First-principles data

| Formula | Space group | Method | ΔE_f [eV atom⁻¹] |
|---|---|---|---|
| tetragonal CuMn2RbAs2 | P4/nmm | DFT (r2SCAN) | -0.42 |
| KCrVO6 | P-1 | r2SCAN+rVV10 | -2.21 |
| tetragonal lithium aluminum ditelluride (LiAlTe2) | P-4m2 | r2SCAN+rVV10 | -0.81 |
| PdCl3 | R-3c | r2SCAN+rVV10 | -0.60 |
| orthorhombic Sb2O6S | P21212 | DFT-PBE | -1.31 |
| tetragonal IrLaSi | I41md | DFT-PBE | -0.93 |
| orthorhombic FeLi2O3 | Fddd | r2SCAN+U | -1.85 |
| rhombohedral V2Hf2ScF15 | R3c | r2SCAN+U | -3.79 |